crystal  system  functional  remark  O 1s binding energy shift in the initial-state approximation, relative to the O mean in the pristine film [eV]  defect-induced initial-state shift in the O 1s binding energy of the same atom [eV]
amorphous InGaZnO₄ cooled from the melt at 270 K/ps  O atom (bonded to 2 In and 1 Ga; 3.69 Å from the defect) at interstitial H (charge +1; as a hydroxyl; nearest metals Zn at 2.5 Å, In at 2.8 Å, In at 2.8 Å, Ga at 3.0 Å and In at 3.1 Å)  r²SCAN  not checked against measurements; a learned potential made the glass; without the cell's charged background, about 0.2 eV higher per unit of positive charge; with the core hole its sign may differ  0.14  0.07